Calculated properties

- Sc4Pd2ZnIn [R-3m]: r2SCAN meta-GGA permittivity at 633 nm (ε1) 1.1, permittivity at 633 nm (ε2) 7.7
- Ga2V2Ta [C2/m, No. 12]: r2SCAN meta-GGA states at Fermi level with spin-orbit coupling 0.50 per eV per atom
- C7H4BrN [P2_1/c, No. 14]: r2SCAN+rVV10 nearest neighbours (C–H) 1.08 Å, nearest neighbours (C–N) 1.16 Å, nearest neighbours (C–C) 1.38 Å, nearest neighbours (C–Br) 1.89 Å
- Ca2RbCsAs2 [P4mm, No. 99]: r2SCAN+rVV10 quadrupole coupling size (Rb) 5.36 MHz, highest NQR line (Rb) 2.68 MHz, field gradient Vzz (Ca) 2.22 ×10²¹ V/m², field gradient's asymmetry (Ca) 0.06, quadrupole coupling size (Ca) 2.19 MHz, highest NQR line (Ca) 0.469 MHz
- SnTe3 [P4/nmm, No. 129]: r2SCAN+rVV10 bulk modulus 49 GPa
- MoCsBr6 [C2/c, No. 15]: r2SCAN+U+rVV10 mean electron effective mass 1.90 m_e
- C16H12Br2CuN8 [P-1, No. 2]: r2SCAN+rVV10 hole mass (at 6° from b) 3.9 m_e, hole mass (at 19° from c) 23 m_e
- Nb2CoCa3O9 [P2_1/c, No. 14]: r2SCAN+U bulk over shear modulus 2.04, longitudinal sound speed 7.46 km/s, transverse sound speed 4.06 km/s, mean sound speed 4.53 km/s, Debye temperature 589 K, minimum lattice thermal conductivity 1.7 W/(m K)
- SnZn2Au2 [P4/mbm, No. 127], 119Sn nuclear gamma resonance (NGR) spectrum: r2SCAN meta-GGA isomer shift against CaSnO3 or SnO2 (Sn) 2.58 mm/s, quadrupole splitting (Sn) 1.15 mm/s, field gradient Vzz (Sn) -13.8 ×10²¹ V/m², field gradient's asymmetry (Sn) 0.00
- Li2PoO3 [Cmme, No. 67]: r2SCAN+rVV10 shifted to the HSE06 gap onset of direct absorption at 1 per μm 4.41 eV, theoretical onset above band gap 0.48 eV, onset of direct absorption at 10 per μm 5.04 eV, direct absorption at 589 nm 0.00 per μm, efficiency of an ideal solar cell 0.5 μm thick by direct absorption 0.0 %
- Yb2BaO4 [Pnma, No. 62]: r2SCAN meta-GGA electron mass (along b) 19 m_e
- NpNaTeSe [R3m, No. 160]: r2SCAN+rVV10 mean Bader basin volume (Na) 9.9 Å³, mean Bader basin volume (Np) 23.0 Å³, mean Bader basin volume (Te) 46.5 Å³, mean Bader basin volume (Se) 39.0 Å³
- WBaO4 [P2_1/c, No. 14]: r2SCAN meta-GGA theoretical least direct gap 4.19 eV, theoretical band gap with spin-orbit coupling 4.05 eV
- BaPtBiSb [Cmcm]: r2SCAN+rVV10 interband ε2 (3 eV) 10, interband ε2 (5 eV) 7.0
- Sc2S3 [C2/c, No. 15]: r2SCAN meta-GGA hole mass (at 4° from c) 0.31 m_e, hole mass (along b) 0.85 m_e, hole mass (at 4° from the normal to the bc plane) 1.2 m_e
- NpLi2O4 [Pnma, No. 62]: r2SCAN meta-GGA mean electron effective mass 3.20 m_e
- Fe10O11 [P-1, No. 2]: r2SCAN+U shear modulus 69.7 GPa, Young's modulus 184 GPa, Poisson ratio 0.32, density 5.62 g/cm³, hydrostatic bulk modulus 166 GPa, universal anisotropy index 0.16
- strontiofluorite (SrF2): r2SCAN meta-GGA shear modulus 35.5 GPa, Young's modulus 92.0 GPa, Poisson ratio 0.29, density 4.30 g/cm³, hydrostatic bulk modulus 74.4 GPa, universal anisotropy index 0.04; vs expt.: shear modulus 34.5 GPa, Young's modulus 90 GPa (cubic, polycrystal, 293 K), Poisson's ratio 0.29 (cubic, 293 K, polycrystal average from single-crystal data), density 4.24 g/cm³ (fluorite), bulk modulus 71.3 GPa (fluorite, 295 K, adiabatic, ultrasonic pulse)
- GaEuF6 [Fm-3m, No. 225]: HSE06 hybrid DFT theoretical least direct gap 5.17 eV
- GaBa12Si3S20 [Pm, No. 6]: r2SCAN+rVV10 nearest neighbours (Si–S) 2.10 Å, nearest neighbours (Ga–S) 2.22 Å, nearest neighbours (Ba–S) 2.99 Å, nearest neighbours (S–S) 3.11 Å
- InBa3Si [C2/m, No. 12]: r2SCAN meta-GGA shear modulus 9.5 GPa, Young's modulus 24.0 GPa, Poisson ratio 0.26, density 4.48 g/cm³, hydrostatic bulk modulus 15.2 GPa, universal anisotropy index 1.0
- Ga2AuAgS4 [I-4, No. 82]: r2SCAN meta-GGA energy above hull 53 meV/atom, cohesive energy 3.51 eV/atom, density 5.57 g/cm³, formation energy with spin-orbit coupling -0.533 eV/atom
- Zn3Y3Si [Imm2, No. 44]: r2SCAN meta-GGA volume 22.0 Å³/atom
- Ga2ZnMn2 [C2/m, No. 12]: r2SCAN meta-GGA electrons per atom (filled shells, Ga 4p) 2.6, band centre from the Fermi level (filled shells, Ga 4p) -3.62 eV